compound & space group & case & functional & remark & result \\
\hline
Ba2MgMoO6 & P4/mmm & P4/mmm order with 67% unlike pairs & r²SCAN & - & mass per unit volume 6.055 g/cm^3; average nearest-neighbour interatomic distance 2.126 Å \\
Au7Pb & Fm-3m, cubic & - & r2SCAN+rVV10 & doubtful & N(E) within ~0.2 eV of E_F 0.339 states/eV per atom \\
FrK2AgAu2As2 & C2/m, monoclinic & - & PET-MAD-S 1.6+D3(BJ) (machine-learned potential) & - & mean atomic volume 29 Å3/atom \\
Sc3Zn & Pm-3m & - & MACE-MPA-0 (machine-learned potential) & - & lowest ω_opt(Γ) (< 0 if imaginary) 113.0 cm-1 \\
PbSi8C & R3m & - & PET-OMat-S (machine-learned potential) & - & bulk modulus K 75 GPa \\
Cd2Mn2SSe3 & P1, triclinic & - & HSE & - & direction-averaged hole mass m_h (harmonic mean) 0.799 m0; maximum spin magnetic moment on a single atom 4.487 μB \\
Al4InP2Sb3 & Imm2, orthorhombic & +0.75% [001] uniaxial strain & vdW-DF2 & - & total energy per atom referenced to zero strain 0.283 meV atom⁻¹; axial stress under uniaxial loading (tensile positive) 0.426 GPa \\
Ba2MgB2O6 & R-3m, rhombohedral & - & WC & - & computed direct gap E_g,dir 4.779 eV \\
NbPtCu4 & F-43m, cubic & biaxial ε_∥ = +3.6%, (001) plane & DFT-LDA & - & N(E) within ~0.2 eV of E_F 0.608 states/eV per atom \\
CsF (cesium fluoride) & Fm-3m, cubic & in the TlF lattice & r²SCAN & - & average nearest-neighbour interatomic distance 2.780 Å; average of the 6 shortest interatomic distances from the Cs site 2.780 Å \\
TeO3 (tellurium trioxide) & R-3c, rhombohedral & -1.6% [0001] uniaxial strain & HSE & - & m_e* 0.55 m0 \\
Zr5PbSe8 & C2/m, monoclinic & - & rVV10 & - & E_f -1.1 eV/atom \\
SrMn2N3 & Cmcm, orthorhombic & biaxially strained by -2.25% in the (010) plane, cell otherwise fixed & GGA-PBEsol & - & computed band gap 0.0 eV \\
ScTi2Cr3 & P4/mmm, tetragonal & biaxial ε_∥ = +1.2%, (001) plane & GGA-PBEsol & doubtful & mean atomic volume 15 Å3/atom \\
FeCoPtAu5 & Pmm2, orthorhombic & - & EAM (force field) & - & bulk modulus K 184 GPa \\
Pb4CdTe5 & C2/m, monoclinic & - & MACE-MPA-0 (machine-learned potential) & - & bulk modulus K 39 GPa \\